Computed values

| Compound | Symmetry | System | Functional | Remark | Result |
|---|---|---|---|---|---|
| La2Mn2O3Te2 | I4/mmm, tetragonal | (100) biaxial strain, ε∥ = -2.4%, ε⊥ = 0 | DFT-PBEsol | without LO-TO splitting | ω_max(Γ) 437 cm⁻¹ |
| AlP | P42/mnm, tetragonal | -3% (100) biaxial strain | SG4 | - | V/N 20.5 Å³ per atom |